Simulation summary

With r2SCAN, we obtain for NbAl₂ intermetallic (space group P2/m) a mean distance d_avg of the 12 nearest atoms from the Nb site of 2.860 Å.
Calculations on the niobium titanium germanide NbTiGe₂ (space group P2/m) with r2SCAN yield a mean distance d_avg of the 12 nearest atoms from the Nb site of 2.890 Å.